a free-standing (11-20) film of 3 cation layers cut from α (corundum, R-3c) Ga2O3, indexed on a 5.0 × 5.0 × 13.4 Å cell, bare / PBEsol on r²SCAN+rVV10 geometries (remark: not checked against measurements) / energy of the crystal that it was cut from relative to the bulk β (C2/m) phase 24.7 meV per cation